First-principles data

| compound | space group | system | functional | energy relative to the P3m1 ordering with 33% unlike pairs [meV atom⁻¹] |
|---|---|---|---|---|
| trigonal AlGaN2 | P3m1, No. 156 | P3m1 chemical order, 17% hetero-pairs | SevenNet-0 (machine-learned potential) | 3.197 |